CdZn3Se4 [P-43m], Li on Zn's site by r2SCAN with HSE06 band edges (remark: further charges may be stable) -> number of unpaired spins in charge state 0 1, number of unpaired spins in charge state -1 0.00
monoclinic ZrO2 [P21/c], Cl on O's site next to interstitial O by HSE (remark: Cl_O–O_i(+3) has rearranged away from the named sites) -> μ_spin(q = +3) 0 μ_B